Br6KU (space group C2/m)
functional: r2SCAN+rVV10
me*: 11.00 m0

AlCdIO6 (space group P-31c)
functional: r²SCAN
me*: 0.39 m0

C9H27Ge4 (space group R-3)
functional: r2SCAN+rVV10
me*: 0.88 m0

In4O7Rb2 (space group P-31m)
functional: r²SCAN
me*: 0.29 m0